According to DFT-HSE06, the (110) surface plane of Ag2AsOF5 [Imm2, orthorhombic] (outermost layer F, subsurface Ag, from the bulk band edges) has an ionization energy of 7.8 eV.
At the DFT-HSE06 level, the (130) surface plane of CaV2O4 [C222_1, orthorhombic] (outermost layer CaO, subsurface 2 O, from the bulk band edges) shows an ionization energy of 4.1 eV.
At the r²SCAN+U level, the (103) surface plane of bavsiite (BaVSi2O7) (outermost layer O, subsurface O, O and BaSiO, from the bulk band edges) shows an ionization energy of 6.4 eV.
At the r²SCAN+rVV10 level, the (110) surface plane of Cu3In3SiSe8 [P-4, tetragonal] (outermost layer Cu2In2Se4, subsurface 2 Se, from the bulk band edges) shows an ionization energy of 5.5 eV.
According to DFT-r2SCAN, the (100) surface plane of melilite-type Ba2ZnGe2O7 (outermost layer O, subsurface Ba, from the bulk band edges) has an ionization energy of 6.7 eV.
At the DFT-HSE06 level, the (10-2) surface plane of CoB2S4O16 [P2_1/c, monoclinic] (outermost layer half a layer of O, subsurface half a layer of O and S, from the bulk band edges) shows an ionization energy of 9.7 eV.
According to DFT-HSE06, the (101) surface plane of sillimanite-type lithium zinc fluorosulphate (outermost layer O (out of SOF), subsurface 2 O, ZnO, S2O (out of S2O2) and ZnO, from the bulk band edges) has an ionization energy of 9.7 eV.
According to DFT-HSE06, the (100) surface plane of GaAlTeO6 [P4_2nm, tetragonal] (outermost layer 3 O, subsurface GaAlTe, from the bulk band edges) has an ionization energy of 9.6 eV.
According to DFT-r2SCAN, the (120) surface plane of wurtz-stannite Li2CdSiS4 (outermost layer Li, subsurface S, Cd, half a layer of S and S, from the bulk band edges) has an ionization energy of 6.1 eV.
According to DFT-r2SCAN, the (010) surface plane of aluminium orthovanadate [P-1, triclinic] (outermost layer O, subsurface AlVO (out of Al2VO2), O and O, from the bulk band edges) has an ionization energy of 7.9 eV.
According to DFT-HSE06, the (301) surface plane of BiMg2VO6 [Pnma, orthorhombic] (outermost layer half a layer of O, subsurface half a layer of O and Mg, from the bulk band edges) has an ionization energy of 7.2 eV.
At the DFT-HSE06 level, the (001) surface of LaOBr [P4/nmm] (ending in Br over La, from the bulk band edges) shows an ionization energy of 7.8 eV.
According to DFT-HSE06, the (010) surface plane of SrTeO3·H2O [P2_1/c, monoclinic] (outermost layer O, subsurface Te, from the bulk band edges) has an ionization energy of 7.2 eV.
At the DFT-r2SCAN level, the (001) surface of CuZn2IrO6 [P21/c] (ending in Zn over O, from the bulk band edges) shows an ionization energy of 5.3 eV.
At the DFT-r2SCAN level, the (10-10) surface plane of barium copper tin sulfide [P3_121, trigonal] (outermost layer S, subsurface Sn, S and Cu, from the bulk band edges) shows an ionization energy of 4.7 eV.
At the DFT-r2SCAN level, the (10-2) surface plane of Tm2OS2 [P2_1/c, monoclinic] (outermost layer S, subsurface Tm, from the bulk band edges) (remark: 4f levels left out) shows an ionization energy of 5.9 eV.
At the DFT-r2SCAN level, the (010) surface of NaLa2IrO6 [P21/c] (ending in O over O and La, from the bulk band edges) shows an ionization energy of 4.5 eV.
At the DFT-HSE06 level, the (105) surface plane of Ag3Ga2AlSe6 [I-4, tetragonal] (outermost layer GaSe, subsurface Se, AlSe, Ag, Se, Ag, GaSe, Se and AlSe, from the bulk band edges) shows an ionization energy of 6.2 eV.
According to DFT-r2SCAN, the (013) surface plane of weberite-type Ag2MgGaF7 (outermost layer 2 F, subsurface F and F, from the bulk band edges) has an ionization energy of 6.8 eV.
According to DFT-HSE06, the (102) surface plane of Ag2InGaTe4 [I-42m, tetragonal] (outermost layer Ag2InGaTe4, subsurface Ag2InGaTe4, from the bulk band edges) has an ionization energy of 5.3 eV.
At the DFT-r2SCAN level, the (101) surface plane of hardystonite (Ca2ZnSi2O7) (outermost layer O (out of 3 O), subsurface Ca, 2 O (out of 3 O) and Si, from the bulk band edges) shows an ionization energy of 6.6 eV.
At the DFT-r2SCAN level, the (110) surface plane of Ca4BiPO [I4mm, tetragonal] (outermost layer half a layer of Ca, subsurface Ca2BiPO, from the bulk band edges) shows an ionization energy of 2.6 eV.
At the DFT-HSE06 level, the (010) surface plane of La4Zr3O12 [P-1, triclinic] (outermost layer O, subsurface ZrO, from the bulk band edges) shows an ionization energy of 7.0 eV.
According to DFT-HSE06, the (001) surface plane of tetragonal perovskite strontium zirconium trioxide (outermost layer SrO, subsurface ZrO2, from the bulk band edges) has an ionization energy of 5.0 eV.